Computed values

When the etch step (*C)3CH + Cl(g) → (*C)3C• + HCl(g) (Cl• taking H) on diamond(111), with one H on each top C atom (0.88 nm² cell) is calculated with HSE06-D3(BJ)//r2SCAN+rVV10 (remark: this method missed its lab check on barriers; its electronic state is in doubt; no saddle was found; semilocal DFT tends to lower or remove radicals' barriers; the gas has taken charge in one state, which semilocal DFT tends to put too low), the Ea from the adsorbed state is 0.69 eV.